A N-for-O substitution in ordered Hf₀.₅Zr₀.₅O₂ (space group #7) (O site, 2 Hf + 1 Zr neighbours at a mean 2.11 Å, net moment 1 μB at charge +2 and 0 μB at charge +1, metastable form at charge +1) was studied in HSE (remark: such values missed their lab check), where its full width at half maximum of the emission band at 0 K for electron capture at charge +2 equals 0.55 eV.

A Ta-for-Ga substitution in zinc-blende GaAs (charge +2, atom: As with 1 Ta at 2.47 Å and 3 Ga at 2.53 Å, 2.5 Å from the defect) was studied in r²SCAN, where its ground-state Bader charge of As equals -0.81 e and its Δq_Bader(As) relative to the pristine bulk equals -0.14 e.

the gas-phase ligand exchange WO2(CH3)Cl + Al(CH3)3 → WO2(CH3)2 + Al(CH3)2Cl was studied in transition-state theory with Eckart tunneling on ωB97M-V//ωB97X-D3(BJ) (remark: not checked against measurements; overstated, as the saddle lies below the reactants; the pair may be trapped as a complex), where its log10 P_rxn (per collision, T = 100 °C, high-pressure limit) equals -0.1, its log10 P_rxn (per collision, T = 200 °C, high-pressure limit) equals -0.9, its log10 P_rxn (per collision, T = 300 °C, high-pressure limit) equals -1.8 and its log10 P_rxn (per collision, T = 400 °C, high-pressure limit) equals -2.5.

The reaction O-H* + O-AlMe(OiPr)* → (O)2Al(OiPr)* + CH4 (later ligand exchange; following O-H* + AlMe2(OiPr) → O-AlMe(OiPr)* + CH4; the grafted Al is bonded to one O and one OH of the surface) on Si(100)-(2×1), with one OH and one H on each dimer, and every OH on the same side of the row (1.18 nm² cell) was studied in HSE06-D3(BJ)//r2SCAN+rVV10 (remark: its k-points omit Γ, so the gap may be too wide), where its theoretical thin-slab E_g including surface states prior to reaction equals 1.98 eV, its highest occupied level of the slab relative to the vacuum level before the reaction equals -5.75 eV, its pre-reaction slab LUMO (vs. vacuum) equals -3.77 eV, its theoretical thin-slab band gap including surface states after the reaction and removal of any gaseous product equals 1.97 eV, its E_HOMO (slab, vs. vacuum, after reaction, any gas product removed) equals -5.14 eV and its energy of the slab's lowest unoccupied state relative to the vacuum level after reaction and removal of any gas-phase product equals -3.17 eV.

Within r2SCAN+rVV10, initially clean Au(111) after adsorption of 3.4 F atoms per nm² (surface unit cell of 0.87 nm²) (remark: from a provisional projection) is found to have a mean ICOHP in the starting surface of the gold–gold back bonds that remain intact, surface Au subsequently bonded to 1 added F of -0.68 eV and a mean ICOHP per intact Au–Au back bond in the modified surface, surface Au carrying 1 added F of -0.66 eV.

a free-standing (201) film of 8 cation layers cut from antipolar orthorhombic (Pbca) HfO2 (indexed on a 10.0 × 5.2 × 5.0 Å cell, with 6 H2O taken up on each face per 74 Å² cell) was studied in PBEsol on r2SCAN+rVV10 geometries (remark: not checked against measurements), where its ΔE vs. bulk m-phase (P21/c) and free H₂O at 0 K equals -13.2 meV per cation and its energy of the uncleaved crystal above the bulk monoclinic phase (space group P21/c) equals 42.3 meV per cation.

monoclinic Hf₀.₅Zr₀.₅O₂ (P21/c) alloyed with La and P at 6.25% and 6.25% of the metal sites, respectively (fully relaxed, single Hf₁₄Zr₁₄La₂P₂O₆₄ SQS) was studied in LDA (remark: not checked against measurements; the polar phase is strongly distorted; a more distorted form of the stress-free polar phase is lower), where its relative energy with respect to the ferroelectric Pca2_1 phase equals -50.8 meV per formula unit.

Within RPBE ΔSCF on r2SCAN+rVV10 geometries, an O atom (in C6MoO5; bonded to C, and to Ti of the surface) of reacted Mo(CO)6 (split into C6MoO5 (on Si and Ti) and O (on Si and Ti)) on clean C54-TiSi₂(001) (areal coverage of 0.64 per square nanometer) (remark: its lab check passed, but had no case like this; the thin slab distorts; the surface is metastable, as it has a lower form; other products may be lower) is found to have an O 1s BE (vs. E_F, one-point calibration to experiment) of 533.02 eV.

Within r2SCAN+rVV10, aniline adsorbed on fluorinated rutile GeO2(110), with 5.6 terminal F and 5.6 bridging F per nm² (adsorbed without dissociation, 0.93/nm²) (remark: the gap nearly closes, so it's sensitive to the cell and method) is found to have a shortest H···F hydrogen-bond distance (adsorbate N-H donor) of 2.08 Å, a largest-magnitude change in C-N bond length on adsorption (signed) of -0.041 Å and a largest change in carbon-carbon bond length on adsorption of 0.017 Å.

An ordered monolayer of the carboxylic acid C13H26O2 (R-COOH → RCOO* + H*, R = dodecyl, H* on a surface anion) on clean α-Al₂O₃(1-102) surface was studied in optB88-vdW on rev-vdW-DF2 geometries (remark: this kind of calculation missed its lab check), where its grafting density σ with the lower energy per molecule (tested at 2.74 and 4.11) equals 4.11 molecules/nm².

The substitutional-interstitial Al-O pair (Al on the W site) in W (space group #229) (108 atoms in the defect-free supercell) was studied in PBEsol on rescaled r2SCAN geometries (remark: not checked against measurements; the interaction reaches far, so further shells and periodic images may matter; only an order of magnitude, with no vibrational entropy), where its log₁₀ K_pair at 100 °C (dilute-limit equilibrium ratio of pair concentration to the product of isolated-solute concentrations, all per host atom) equals 17.7 and its log₁₀ K_pair at 400 °C (dilute-limit equilibrium ratio of pair concentration to the product of isolated-solute concentrations, all per host atom) equals 9.8.

Within HSE06 ΔSCF on r2SCAN geometries, an In atom (with a share of the trapped electrons; neighbours O at 2.15, 2.24 and 2.32 Å; nearest metal Ga at 2.67 Å; 4.01 Å from the defect) at interstitial H (charge -1; as a hydroxyl; nearest metals Ga at 2.4 Å, In at 2.7 Å, Ga at 2.8 Å, Ga at 3.0 Å and Ga at 3.0 Å) in amorphous In-Ga-Zn oxide (In:Ga:Zn = 3:2:1) (remark: not checked against measurements; a learned potential made the glass; metals trap two of the electrons, and in HSE06 such forms are almost never as stable as charge +1; without the cell's charged background, about 0.2 eV higher per unit of positive charge) is found to have an In 3d chemical shift in binding energy, referenced to the average of all In sites in the defect-free film of -0.39 eV.

Within PBE0-D3(BJ)/SMD//B3LYP-D4, the aqueous cleavage of the Si-O bond of Si(OH)2F-OH by HF with HCl (3 further explicit waters, etchant at 1 mol/L, its parts already together, associative path) (remark: this method missed its lab check; the change with temperature is unreliable) is found to have a log10(k_Eyring/s⁻¹) per bond at 80 °C with 1 mol/L pre-associated etchant of 4.4.

SiH₃(NiPr₂) on the clean TiN(111) surface, Ti-terminated (adsorbed without dissociation, 1.08/nm²) was studied in vdW-DF2 (remark: the same calculation in r2SCAN+rVV10 missed its lab check; at best metastable, as a reacted form is lower in r2SCAN+rVV10), where its E_ad (negative values indicate attraction to the surface) equals -1.81 eV.

Within harmonic transition-state theory on optB88-vdW//rev-vdW-DF2, the reaction TiI4* + Si* → TiI3* + SiI* on Si/Ti-terminated Ti5Si3(0001) (remark: the same calculation in rev-vdW-DF2 missed its lab check on barriers; the program warned about an electronic state; only an estimate, as no saddle converged) is found to have a log10 of the site-normalized forward rate constant in s⁻¹ at unit coverages, 200 °C of 7.2, a log10 of the site-normalized forward rate constant in s⁻¹ at unit coverages, 300 °C of 8.1, a log10 of the site-normalized forward rate constant in s⁻¹ at unit coverages, 400 °C of 8.7 and a log10 of the site-normalized backward rate constant in s⁻¹ at unit coverages, 300 °C of 0.7.

A complex of a B-for-Ga substitution and F at an interstitial site in alpha-GaN (charge 0, spin 1/2, about Cs symmetry, nucleus: B with 1 F at 1.38 Å and 3 N at 1.62 to 1.63 Å, part of the defect, 3.38 Å from the atom with the most spin) was studied in HSE (remark: in a test radical the isotropic part was over 25% off the all-electron value), where its ¹¹B Fermi contact term A_iso equals 8.43 MHz and its dipolar hyperfine coupling T of ¹¹B (A∥ = a_iso + 2T) equals 2.56 MHz.

Within GGA-PBEsol, the band of the antisymmetric Si-O stretch of O bonded to two Si (one mode per cell) at the reacting site after the step O-H* + SiMe3(NEt2) → O-SiMe2(NEt2)* + CH4 on a-SiO₂ surface at a coverage of 4.1 OH/nm² (1.5 nm² supercell) (remark: one small patch, and a learned potential made the glass; the product may have lower forms) is found to have an average length of the stretching bonds of 1.627 Å.

Cl at an interstitial site in TiAl (space group #123) (at 1 bar Cl₂, assuming no compound formation) was studied in r2SCAN+rVV10 on rescaled r2SCAN geometries (remark: not checked against measurements; run without spin, though r2SCAN would give the crystal moments), where its log10 of the chlorine solubility (atoms per host atom) at 100 °C equals -31.3, its log10 of the chlorine solubility (atoms per host atom) at 400 °C equals -19.6 and its log10 of the chlorine solubility (atoms per host atom) at 800 °C equals -14.1.

The N–vacancy pair in diamond-cubic Ge (lowest formation energy configuration for each q) was studied in DD-r2SCAN (remark: the spin is unsure), where its charge-state transition level (−/2−) referenced to the VBM equals 0.41 eV, its pressure derivative of the (-1/-2) level position above the valence-band maximum equals -3 meV/GPa and its pressure coefficient of E_C − ε(-1/-2) equals 52 meV/GPa.

Within PBEsol on HSE06 geometries, an O vacancy with added F (charge +1; 3.5 Å into the amorphous InGaZnO4 from the interface; nearest its centre are F at 0.0 Å, Ga at 2.1 Å and Zn at 2.1 Å) in a stack of amorphous SiO2 on amorphous InGaZnO4 (model 2) (remark: atoms' shifts narrowly missed their lab check; one small model of the interface) is found to have a defect-induced O 1s core-level binding energy shift (initial-state approximation, single atom at 3.4 Å from the defect centre, highest-valued of 3 groups there) of 0.43 eV, an initial-state Zn 2p binding energy shift due to the defect, for a single atom 3.5 Å from the defect centre of 0.27 eV and an initial-state Ga 2p binding energy shift due to the defect, for a single atom 3.5 Å from the defect centre of 0.29 eV.

Within rev-vdW-DF2, the band of the antisymmetric deformation of CH3 bonded to two Si (the lower in wavenumber of 2 such; one mode per cell) at the reacting site after the step SiMe3(NMe2) → SiMe3* + NMe2* on bare β-Si3N4(0001) (1.5 nm² cell) (remark: not checked against measurements; the product may have lower forms) is found to have an IR intensity per cell with the field normal to the surface of 2.2 km/mol.

the reaction CCHCHCHC* → CCHCHCC* + H* on Al-terminated D023-ZrAl₃(110) was studied in rev-vdW-DF2, where its transition-state C–H bond length for the bond being broken equals 1.52 Å, its abs(ν_imag) at the TS, rigid slab equals 762 cm^-1, its total net Bader charge of the adsorbed species in the TS geometry equals -3.95 e and its ZPE correction to the forward barrier equals -0.18 eV.

Within DD-r2SCAN, a complex of a Sc-for-Zr substitution and H at an interstitial site in m-ZrO₂ (lowest formation energy configuration for each q) (remark: not checked against measurements) is found to have a relaxation volume ΔV_rel of the 0 charge state of -1.2 Å^3, a slope of the defect formation energy versus biaxial strain in the (001) plane (tensile positive) for charge state 0 of -39 meV/% and a strain coefficient of the formation energy for uniaxial stress along [100], tension positive, charge state q = 0 of -6 meV/%.

Mg at an interstitial site in ordered ZnSe₀.₂₅S₀.₇₅ (space group #215) (ordered alloy) was studied in r2SCAN with HSE06 band edges (remark: a lower state may be missing; the guest may have taken a host atom's site; the host's gap may be too narrow), where its charge-state transition level (2+/0) referenced to the VBM equals 2.40 eV and its charge-state transition level (2+/0) under the CBM equals 0.63 eV.

C on B's site next to C on B's site in BN (space group F-43m) (charge 0, atom: N with 3 B at 1.48 to 1.49 Å, 2.3 Å from the defect) was studied in r2SCAN ΔSCF (remark: such values missed their lab check), where its N 1s binding energy shift with respect to the pristine bulk equals -2.11 eV, its initial-state component of the nitrogen 1s XPS chemical shift, referenced to the defect-free host equals -2.15 eV and its final-state relaxation contribution to the N 1s BE shift from the perfect-lattice value equals 0.04 eV.

Within rev-vdW-DF2//r2SCAN+rVV10, the etch step (*C)3SiH + H2O2(g) → (*C)2SiH(OH) + *C(OH) (H2O2 breaking the Si-C back bond) on (0001)-oriented 4H-SiC in which every outermost silicon atom carries one hydrogen atom (0.98 nm² supercell) (remark: not checked against measurements; on the hexagonally stacked one of this polytype's two terraces; other bonds change too) is found to have an energy change on forming the product from the separated reactants of -0.05 eV.

the gas-phase dissociation GaMe2(hmds)⁻ → GaMe2⁻ + hmds (hmds: bis(trimethylsilyl)amido) was studied in ωB97M-V//ωB97X-D3(BJ) (remark: not checked against measurements), where its dissociation energy at 0 K equals 3.31 eV.

An O atom (bonded to 2 Ga and 2 Zn at 1.88 to 2.06 Å) in amorphous Ga-Zn-O with Ga:Zn = 1:1 (quenched sample no. 3, free of defects) was studied in r2SCAN with semicore states (remark: such values missed their lab check; a learned potential made the glass; the sign means little, as η is near 1), where its ¹⁷O quadrupolar coupling constant C_Q equals 3.15 MHz.

A Ga atom (bonded to 4 O; 3.18 Å from the defect) at an O vacancy (charge +2; the missing O was bonded to 3 Zn; nearest metals Zn at 2.1 Å, Zn at 2.7 Å, Zn at 2.7 Å, Ga at 3.2 Å and Zn at 3.3 Å) in amorphous Ga-Zn-O with Ga:Zn = 1:2 was studied in r²SCAN (remark: not checked against measurements; a learned potential made the glass; includes a lasting rearrangement of the glass; without the cell's charged background, about 0.2 eV higher per unit of positive charge; with the core hole its sign may differ), where its ΔE_B(Ga 1s, initial state) with respect to the pristine-film Ga average equals -0.34 eV and its ΔE_B(Ga 1s, initial state) with respect to the same site in the defect-free cell equals -0.14 eV.

Interstitial Pt diffusion in wurtzite BeO (space group #186) (path: the lowest for long-range travel within one plane, charge 0) was studied in r²SCAN (remark: a rival form or path lies close; not checked against measurements), where its migration barrier at a hydrostatic volumetric strain of -1.5% equals 1.153 eV, its migration barrier at a hydrostatic volumetric strain of +1.5% equals 1.176 eV, its migration energy at +2% biaxial strain in the (001) plane equals 1.284 eV, its activation energy for migration in the most favorable orientation, uniaxially stressed along [100] to -1% strain equals 1.206 eV and its activation energy for migration in the most favorable orientation, uniaxially stressed along [100] to +1% strain equals 1.213 eV.

Within RPBE//r2SCAN+rVV10, the reaction HCl(g) → HCl(surface, split or whole) on InGaZnO₄ (amorphous, initially bare) after HCl adsorption to a surface coverage of 7.7 per square nanometer (surface unit cell of 1.16 nm²) (remark: not checked against measurements; a rebuilt layer, which a real surface needn't reach; one patch of a glass that a learned potential made) is found to have a ΔE_r averaged over the coverage interval starting at 6.0 nm⁻² and ending at this coverage of -0.34 eV.

a Pd₂Al₃(11-20) slab (space group #164) (D513 structure, 16.9 Å slab, relaxed in the 1×1 cell, cut between atomic planes 2.11 Å apart, with Pd and Al outermost on both sides, for the outermost Al atom) was studied in r²SCAN, where its z − z_bulk (z along the outward surface normal) equals 0.01 Å, its in-plane displacement from the bulk position equals 0.00 Å, its net Bader charge equals 1.29 e and its minimum Al-Pd distance equals 2.536 Å.